PBEsol run on interstitial C at the Σ3 (112)[1-10] symmetric tilt grain boundary in L12 Al3Sc, 1 solute atom per 1.64 nm² (remark: not checked against measurements) finished: E_seg,min (bulk interstitial reference in Al3Sc, negative = bound) = -0.71 eV
r2SCAN run on interstitial B at the coincidence interface of Al3Sc(111) with Ru(0001), one solute atom per 0.87 nm², matched at 3:13 surface cells, rotated by 16.1°, Ru strained by 2.7% and 2.7% (remark: not checked against measurements; an idealized interface, with no sites tried inside the Ru) finished: E_seg,min (bulk interstitial reference in Al3Sc, negative = bound) = -1.38 eV
r2SCAN run on interstitial O at the coincidence interface of Al3Sc(111) with N-terminated WC-type TaN(0001), most stable interstitial site, 0.87 nm² per solute atom, 1:4 coincidence of surface unit cells, 0° in-plane rotation, strain in TaN of -1.6% and -1.6% (remark: not checked against measurements; an idealized interface, with no sites tried inside the TaN) finished: segregation energy relative to an interstitial site in bulk Al3Sc (negative = favourable) = -1.18 eV